Calculations on a metal with a share of the trapped electrons at an O vacancy holding one H (charge -1; with two electrons trapped on metals) in a-In–Ga–Zn–O with cation ratio In:Ga:Zn = 5:1:6 with HSE06 on r2SCAN geometries (remark: such values missed their lab check, which had only other elements; a learned potential made the glass; most sites may ionize in a larger cell; some sites aren't minima in HSE06; some sites include a lasting rearrangement of the glass; most sites are probably less stable than at charge +1) yield a mean absolute ¹¹⁵In NQCC (C_Q) for 29 sites occupied by In of 279 MHz, a min abs(C_Q) for ¹¹⁵In over 29 sites where that atom is In of 94 MHz, a ¹¹⁵In quadrupole coupling e²qQ/h (C_Q), largest magnitude among 29 sites occupied by In of 594 MHz, a site-to-site variation in the absolute ¹¹⁵In quadrupole coupling constant C_Q (1σ, 29 indium sites) of 100 MHz, an average absolute ¹¹⁵In quadrupole coupling constant C_Q for the 10 sites where In is bonded to 3 O of 344 MHz and a magnitude of the ¹¹⁵In quadrupole coupling constant C_Q (e²qQ/h), mean of 5 sites bonded to 3 O and 1 H of 283 MHz.
With r2SCAN, we obtain for interstitial O atom in the vicinity of the a-Al2O3/a-InGaZn4O7 interface (amorphous InGaZn4O7 layer, 6.4 Å away from interface 2, bonded to 3 indium atom(s) when the charge is 0 and 3 when it is -2) (remark: one site in one model; the glass itself may hold the carrier; includes a wider rearrangement of the stack; the defect moves or rebonds away from this site; not converged with the cell's size; its depth differs with its charge; the same calculation in HSE06 missed its lab check) a trap energy ET − EV for the 0/-2 transition, with respect to the a-InGaZn4O7 valence band of 0.90 eV.
Calculations on aqueous-phase Ti–O bond scission in the TiO2 cluster model Ti(OH)3-OTi(OH)3 by CH3COOH (3 additional explicit waters, etchant concentration 1 mol/L, via initial coordination of the entering group to the metal) with ωB97M-V/SMD//B3LYP-D4 (remark: this method missed its lab check; rough, as its top isn't a saddle; B3LYP-D4 and ωB97M-V disagree, so the saddle may be misplaced; the metal has fewer neighbors than in many solids, so may react far more easily than its film; the metal may hold too few waters; ωB97M-V's barriers on metals are below measured ones; forms with a further bridge, which can be much lower, were left out) yield an effective activation Gibbs energy at 25 °C (maximum rise above the lowest preceding minimum, reactants and off-path minima included) of 47.3 kJ mol⁻¹ and a base-10 logarithm of the per-bond Eyring rate in s⁻¹ at 25 °C and an etchant concentration of 1 mol L⁻¹ of 4.5.
With PBEsol on r2SCAN+rVV10 geometries, we obtain for a wurtzite AlN(0001) capacitor with short-circuited Cr(111) electrodes (8-cation-layer monodomain film, abrupt interfaces, body-centered cubic chromium strained to match) (remark: the same calculation in HSE06 missed its lab check; an electrode reconstructed) an electron SBH at the interface on the tail side of the polarization vector of 1.78 eV, an EC − EF at the interface that the polarisation points towards of 2.18 eV, a hole Schottky barrier height with polarization pointing away from the interface of 2.46 eV and a hole Schottky barrier height with polarization pointing toward the interface of 2.05 eV.
Calculations on Y on Ge's site next to a vacancy of O in α-quartz GeO2 (P3121) (charge 0, spin 1/2, about C1 symmetry, nucleus: O with 2 Ge at 1.77 to 1.78 Å and 1 Y at 2.90 Å, 1.78 Å from the atom with the most spin) with PBEsol on HSE06 geometries (remark: this charge is never the stable one) yield a ¹⁷O isotropic hyperfine coupling constant of -39.4 MHz, a ¹⁷O anisotropic hfi parameter (A∥ − a)/2 of -17.0 MHz, an e²qQ/h for ¹⁷O of -6.04 MHz and a net spin within the atom's Voronoi cell of 0.102 electrons.
Calculations on the gas-phase oxidative addition Rh(C2H4)(acac) + CH3OH → RhH(C2H4)(CH3O)(acac) (acac: acetylacetonate) with ωB97X-D3(BJ) yield an oxygen–hydrogen distance across the broken bond in the product of 2.65 Å, a Mayer bond index for the cleaved O-H bond in the product of 0.02, a length of the newly formed Rh–O bond in the product of 1.94 Å, a Mayer bond order (MBO) of the newly formed Rh–O bond in the product of 0.78, a length of the newly formed Rh–H bond in the product of 1.49 Å and a Mayer bond order (MBO) of the newly formed Rh–H bond in the product of 0.94.
Calculations on an ordered monolayer of the sulfonic acid C4H10O3S (R-SO3H → RSO3* + H*, R = butyl, H* on a surface anion) on unpassivated (0001) face of hexagonal La2O3 (2.99 molecules/nm², 2 per cell) with optB88-vdW on rev-vdW-DF2 geometries (remark: this kind of calculation missed its lab check; such changes were mostly too negative; includes a rearrangement of the surface) yield a work function change upon coating (vacuum level shift, no band bending) of -1.37 eV.
Calculations on the etch step (*Si)2SiCl2 + Br(g) → (*Si)SiBrCl2 + *Si• (Br• breaking the Si-Si back bond; once the site has reacted with 1 Cl2) on silicon (100)-(2×1) with a single chlorine on each dimer atom (1.18 nm² slab cell) with r2SCAN+rVV10 (remark: includes the strain of a crowded layer; the path was followed in a higher electronic state; without the halogen atom's spin-orbit coupling) yield a ΔE_ZPE for the reaction, from isolated reactants to product of 0.03 eV.
With RPBE//r2SCAN+rVV10, we obtain for the reaction In(CH3)3(g) → In(CH3)2* + CH3* (dissociative adsorption; In(CH3)2 goes to the P atom and CH3 to the In atom) at two bonded surface atoms (bare In and bare P) on clean InP(110) (1.47 nm² cell) (remark: not checked against measurements) an adsorption energy E_ads of the reactant (negative = exothermic) of -0.07 eV.
Calculations on gaseous GeCl2(NHMe2) (name: dichloro(dimethylamine)germanium) with G0W0@ωB97X-D3(BJ)//ωB97X-D3(BJ) yield a binding energy of occupied level 1 counted down from the HOMO, degenerate levels counted once of 9.1 eV, a binding energy of occupied level 2 counted down from the HOMO, degenerate levels counted once of 10.5 eV, a binding energy of occupied level 3 counted down from the HOMO, degenerate levels counted once of 10.9 eV, a binding energy of occupied level 4 counted down from the HOMO, degenerate levels counted once of 11.0 eV, a binding energy of occupied level 5 counted down from the HOMO, degenerate levels counted once of 11.7 eV and a binding energy of occupied level 6 counted down from the HOMO, degenerate levels counted once of 12.3 eV.
With r2SCAN+rVV10, we obtain for the reaction Si-O + H2 → Si-H + H-O of one molecule with one Si-O bond in BSG (Si30B8O72, B:Si = 4:15) (before reaction, molecule next to a 1.63 Å scissile bond chosen as representative, where the attacked silicon has 4 O ligands and the leaving oxygen binds 2 Si at 126° to the bond) (remark: the glass is a bond-switching model) a distance of the departing oxygen atom from the attacked silicon atom of 1.63 Å, a distance from the molecule-derived attacking H to the attacked Si site of 3.90 Å, an attacking hydrogen–transferred hydrogen separation of 0.74 Å and a leaving O–transferred H separation of 3.99 Å.
Calculations on the gas-phase reaction of RhCl(CO) with PH3 giving the oxidative-addition product RhH(PH2)Cl(CO) with ωB97X-D3(BJ) yield an entropy change from separated reactants to the triplet-path TS at 298 K and 1 bar of -125.4 J/(mol K) and a change in zero-point energy on going from the free reactants to the triplet transition state of -0.1 kJ mol⁻¹.
Calculations on a surface Zn atom (bonded to 3 O, and to N of the adsorbate; 0.1 Å above the adsorbate-free surface's top heavy atom; one of 2 alike) beside the adsorbed product of the step Zr(NMe2)4 → Zr(NMe2)3* + NMe2* on bare wurtzite ZnO(10-10) (coverage 0.75 per nm²) with r2SCAN ΔSCF on r2SCAN+rVV10 geometries (remark: its lab check passed, but had no case like this; its calibration, in a metal, may not carry over; the product may have lower forms) yield a Zn 2p3/2 binding energy (referenced to the vacuum level of the adsorbate-free surface, calibrated to one measured line) of 1026.07 eV.
With CCSD(T)//ωB97X-D3(BJ), we obtain for the gas-phase electron-impact dissociative ionization e + WF2Cl4 → WF2Cl3⁺ + Cl + 2e (remark: not checked against measurements; some of this molecule's thresholds have a large triples correction) an Eth (thermochemical, 0 K) of 11.02 eV.
With LAK on r2SCAN geometries, we obtain for an O atom (bonded to 2 In, 1 Ga and 1 Zn; to 1 In, 1 Ga and 1 Zn without the defect; 2.83 Å from the defect) at an O vacancy holding one H (charge -1; as H on metal; the missing O was bonded to 2 In and 2 Zn; nearest metals Zn at 1.7 Å, In at 2.2 Å, Zn at 2.3 Å, In at 2.6 Å and Zn at 3.7 Å) in amorphous In-Ga-Zn oxide (In:Ga:Zn = 3:1:1) (remark: such values missed their lab check; a learned potential made the glass; it may ionize in a larger cell; metals trap two of the electrons, and in HSE06 such forms are almost never as stable as charge +1) a ¹⁷O quadrupolar coupling constant C_Q of 1.38 MHz.
Calculations on Ag at the coincidence interface of Ru(0001) with bcc Ta(110) (one solute atom per 0.76 nm², matched at 6:5 surface cells, rotated by 19.5°, Ta strained by 0.2% and -1.8%) with r2SCAN (remark: this method missed its lab check; an idealized interface, with no sites tried inside the Ta; the conductor would break within itself first) yield a Rice-Wang strengthening energy per solute atom (positive = strengthening, negative = embrittling), solute remaining on the Ta surface of -1.75 eV and a change in work of separation per unit area (solute on the Ta fracture surface) of -0.37 J/m^2.
With r2SCAN, we obtain for a Ga atom (bonded to 4 O at 1.83 to 1.89 Å) (the lower in coupling of 2 such) in Ga-Zn-O in the amorphous phase (Ga:Zn at. ratio 2:1) (melt-quench model no. 3, without defects) (remark: such values missed their lab check; a learned potential made the glass; the sign means little, as η is near 1) a ⁷¹Ga C_Q of -12.9 MHz and an electric field gradient asymmetry parameter of 0.95.
Calculations on the aqueous cleavage of the Ti-N bond of Ti(NH2)3-NHTi(NH2)3 (a cluster model of a nitrogen-rich nitride of Ti) by acid hydrolysis with H3O⁺ (3 additional explicit water molecules, 1 M etchant, hydrolysis) with r2SCAN-D4/SMD//B3LYP-D4 (remark: this method missed its lab check; includes the metal's uptake of water; the metal may hold too few waters; forms with a further bridge, which can be much lower, were left out) yield a G(reactant complex) − G(separated reactants) at 25 °C of -500.1 kJ mol⁻¹, a Gibbs energy of the activated complex for titanium–nitrogen bond rupture minus that of the isolated reactants at 25 °C of -462.4 kJ mol⁻¹ and a Gibbs free energy of the product complex relative to the separated reactants at 25 °C of -508.0 kJ mol⁻¹.
Calculations on a Zn atom (bonded to 4 O; 3.86 Å from the defect) at an O vacancy with one H 2.1 Å away (charge -1; as H on metal; the missing O was bonded to 2 In and 2 Zn; the metals nearest to the vacant site are Zn at 1.7 Å, In at 2.0 Å, Zn at 2.3 Å, In at 2.6 Å and Zn at 2.6 Å) in In-Zn-O in the amorphous phase (In:Zn at. ratio 1:3) with LAK on r2SCAN geometries (remark: such values missed their lab check; a learned potential made the glass; it may ionize in a larger cell; metals trap two of the electrons, and in HSE06 such forms are almost never as stable as charge +1) yield a ⁶⁷Zn quadrupole coupling constant (C_Q) of 14.5 MHz.
Calculations on Pd on Ti's site in tetragonal SrTiO3 (I4/mcm) (charge -1, spin 1/2, about C1 symmetry, nucleus: Ti with 6 O at 1.80 to 2.06 Å, 3.91 Å from the atom with the most spin) with HSE06 (remark: some of the distortion may be the host's own) yield a net spin within the atom's Voronoi cell of 0.030 electrons, a site-projected net spin of s character (PAW sphere) of 0.003 electrons, an integrated p spin density inside the atomic PAW sphere of 0.005 electrons and a d-projected spin magnetization within the atom's PAW sphere of 0.031 electrons.
With rev-vdW-DF2, we obtain for an ordered monolayer of the amine C18H39N (R-NH2 → RNH2*, R = octadecyl) on bare Ir(111) surface (5.24 molecules/nm², 1 per cell) a n(gauche) for the tail bonds of 0 per cell, a mean number of surface anchoring bonds of 1 per molecule and a distance from the adsorbed molecule's N to the surface Ir it is bonded to of 2.19 Å.
Calculations on gallium diffusion via vacancies in HfN (hafnium mononitride) (Fm-3m, No. 225) (replacing nitrogen, with a nitrogen-site vacancy as its partner) with PBEsol on r2SCAN geometries (remark: the same calculation in r2SCAN missed its lab check) yield a diffusion activation energy at constant vacancy concentration of 3.31 eV.
With DD-r2SCAN, we obtain for the Ga_{Al}–V_{Al} center in AlN (aluminium nitride) (N↑ − N↓ equivalent to 2 μB at q = +1 and 3 μB at q = 0) (remark: may be a broken-symmetry spin state) a ΔQ (+1/0) of 1.01 amu^½ Å and a largest single-atom relaxation between charge states +1 and 0 of 0.10 Å.
Calculations on gas-phase AlH(CH3)2 + CH3C(O)OH ⟶ AlH(CH3C(O)O)(CH3) + CH4 with ωB97M-V//ωB97X-D3(BJ) yield a heat of reaction ΔH at 298 K of -219.6 kJ mol⁻¹, a molar Gibbs energy change on reaction at 100 °C and a pressure of 1 bar of -201.3 kJ mol⁻¹, a molar Gibbs energy change on reaction at 200 °C and a pressure of 1 bar of -196.5 kJ mol⁻¹, a molar Gibbs energy change on reaction at 300 °C and a pressure of 1 bar of -191.7 kJ mol⁻¹ and a molar Gibbs energy change on reaction at 400 °C and a pressure of 1 bar of -186.8 kJ mol⁻¹.